DFT results

Ti2AgZnGa2 intermetallic (P-6m2), at 12 gigapascals
functional: LDA
mean density of states in a window of roughly ±0.2 eV centred on EF: 0.637 states/eV per atom

Pd3In intermetallic (Pmm2), in the unit cell of Pd3Ag
functional: GGA-PBEsol
mean density of states in a window of roughly ±0.2 eV centred on EF: 0.591 states/eV per atom
mean carrier speed at the Fermi energy: 4.527 10⁵ m/s
orientationally averaged unscreened plasma frequency: 4.975 eV
(ρλ)_avg over directions: 10.75 10⁻¹⁶ Ω m²

LiScIrAs (F-43m)
functional: vdW-DF3-opt1
mean density of states in a window of roughly ±0.2 eV centred on EF: 0.082 states/eV per atom

NbVTa2 intermetallic (Fm-3m), in the unit cell of NbVMo2
functional: HSE
mean density of states in a window of roughly ±0.2 eV centred on EF: 1.058 states/eV per atom
mean carrier speed at the Fermi energy: 6.176 10⁵ m/s

HfRh6Ga intermetallic (P4/mmm)
functional: GGA-PBEsol
mean density of states in a window of roughly ±0.2 eV centred on EF: 0.825 states/eV per atom
Hill shear modulus: 100.7 GPa
VRH Young's modulus: 265.8 GPa
stiffness matrix element C11: 407.1 GPa
stiffness matrix element C12: 121.9 GPa
stiffness matrix element C13: 204.9 GPa

ZrPdSn intermetallic (P63mc)
functional: WC
mean density of states in a window of roughly ±0.2 eV centred on EF: 0.279 states/eV per atom

FeIr2Cd3 intermetallic (P4/mmm), in the unit cell of FeIr2Al3
functional: MS2
mean density of states in a window of roughly ±0.2 eV centred on EF: 0.427 states/eV per atom
spin polarisation of the electronic states near the Fermi level: -39.32 %
maximum site-projected spin moment: 2.381 Bohr magnetons

SrAuGa3 (I4mm)
functional: GGA-PBEsol
mean density of states in a window of roughly ±0.2 eV centred on EF: 0.342 states/eV per atom
Hill shear modulus: 31.74 GPa
VRH Young's modulus: 82.58 GPa
stiffness matrix element C11: 106.7 GPa
stiffness matrix element C12: 34.96 GPa
stiffness matrix element C13: 57.71 GPa

tantalum niobium boride Ta2NbB4 (Immm)
functional: HISS
mean density of states in a window of roughly ±0.2 eV centred on EF: 0.221 states/eV per atom

AgAl4 intermetallic (R-3m), +2% uniaxial deformation along [11-20], cell otherwise fixed
functional: HSE
mean density of states in a window of roughly ±0.2 eV centred on EF: 0.272 states/eV per atom
strain energy: 3.782 meV/atom
uniaxial stress (tension positive): 3.336 GPa

niobium silicide Nb2Si (I4/mcm)
functional: LDA (VWN)
mean density of states in a window of roughly ±0.2 eV centred on EF: 0.702 states/eV per atom

SnCd3S2Se2 (R3m)
functional: r2SCAN+rVV10
mean density of states in a window of roughly ±0.2 eV centred on EF: 0.083 states/eV per atom

W2MoGeC4 (P3m1), -1% (11-20) biaxial strain
functional: mBEEF
mean density of states in a window of roughly ±0.2 eV centred on EF: 0.503 states/eV per atom

A15 V3Pd
functional: GGA-PBEsol
mean density of states in a window of roughly ±0.2 eV centred on EF: 1.609 states/eV per atom

Lu2Ga intermetallic (I4/mmm), in the unit cell of Y2Ga
functional: HSE
mean density of states in a window of roughly ±0.2 eV centred on EF: 0.577 states/eV per atom
mean carrier speed at the Fermi energy: 4.777 10⁵ m/s

V2CPb (P63/mmc)
functional: HISS
mean density of states in a window of roughly ±0.2 eV centred on EF: 0.227 states/eV per atom